Computed values

According to PET-OMAD-S (machine-learned potential), PtTiCuAl3 [Pmm2] (remark: without LO-TO splitting) has a top zone-centre optical mode of 319 cm^-1. At the PET-OMat-S (machine-learned potential) level, Ir2HfSi2 [I4/mmm] (remark: without LO-TO splitting) shows a top zone-centre optical mode of 574 cm^-1.